[HSE] cubic yttrium oxide, vacancy–Si defect pair (V_O–Si_Y): (3+/2+) charge transition level above the VBM = 3.37 eV, (3+/2+) charge transition level below the CBM = 2.28 eV, (2+/1+) charge transition level above the VBM = 3.99 eV, (2+/1+) charge transition level below the CBM = 1.67 eV, (1+/1−) charge transition level above the VBM = 4.54 eV, (1+/1−) charge transition level below the CBM = 1.12 eV
[PBE0] monoclinic HfO2 in P21/c, N on O's site next to interstitial H: (2+/0) charge transition level above the VBM = 1.96 eV, (0/2−) charge transition level above the VBM = 4.97 eV
[r2SCAN+rVV10 with HSE06 band edges] rhombohedral RbYS₂ in R3̄m, No. 166, Y monovacancy (remark: further charges may be stable): (3+/1+) charge transition level above the VBM = 0.43 eV, (3+/1+) charge transition level below the CBM = 2.83 eV, (2−/3−) charge transition level above the VBM = 1.69 eV, (2−/3−) charge transition level below the CBM = 1.58 eV
[r2SCAN with HSE06 band edges] trigonal CdZn₄S₅ in P3m1, No. 156, Pm dopant on a Cd site, 1a (0, 0, 0) (remark: 4f levels left out): (1+/0) charge transition level above the VBM = 2.52 eV, donor ionization energy (1+/0) = 0.05 eV